DFT results

lutetium oxyhydride [No. 131] was studied in r²SCAN+rVV10, where its volumetric mass density equals 9.41 g/cc, its decomposition energy (negative if stable) equals 15 meV/atom and its crystal binding energy relative to isolated atoms equals 5.76 eV per atom.